Simulation summary

* ordered Hf0.5Zr0.5O2 in Pc, No. 7, La_Hf–La_Hf, chemically ordered alloy: PBE0 (remark: the host may rearrange around La_Hf–La_Hf(0); La_Hf–La_Hf(-2) can rearrange into a lower defect; La_Hf–La_Hf can rearrange into a lower defect) transition level above valence band (0/-2) 1.51 eV